Y4Hg3F18 (space group I-43m) by r²SCAN -> mean surface energy of the equilibrium shape 0.60 J/m², share of the equilibrium shape on its main form of face 64 %, flatness of the equilibrium shape 1, elongation of the equilibrium shape 1, sphericity of the equilibrium shape 0.93, formation energy of a 5 nm particle -3.340 eV per atom